Computed values

We ran rev-vdW-DF2 on the reaction MoCp(CO)2(NO)* + H* → Mo(CO)2(NO)* + CpH* on Mo(110) (remark: this method missed its lab check; only an estimate, as no saddle converged) and found that its activation barrier with respect to the separately adsorbed reactants is 3.36 eV. When the reaction Ru(PhEt)(chd)* + O* → Ru(cyclo[C(CHCH3)CHCHCHCHCH])(chd)* + OH* on Ru(0001) (PhEt: ethylbenzene, chd: 1,3-cyclohexadiene) is calculated with rev-vdW-DF2 (remark: this method missed its lab check), the activation barrier with respect to the separately adsorbed reactants is 1.38 eV. We ran optB88-vdW//rev-vdW-DF2 on CH₂CCHCH* + O* → CH₂CCHC* + OH* on Rh(111) (remark: the same calculation in rev-vdW-DF2 missed its lab check) and found that its activation barrier with respect to the separately adsorbed reactants is 1.39 eV.